Computed values

r2SCAN+D3(BJ) gives Al2B4N5P (P3m1) (at 3 GPa) an a of 2.838 Å, a c lattice constant of 19.01 Å, a mass per unit volume of 2.482 g/cc, a mean nearest-neighbour (NN) spacing of 1.654 Å, a d<sub>min</sub>(Al–first shell) of 1.646 Å and a maximum first-shell bond length around aluminum of 1.659 Å.